Calculated properties

* CuCo7 (Fm-3m, no. 225): PBEsol+SOC theoretical Eg 0.00 eV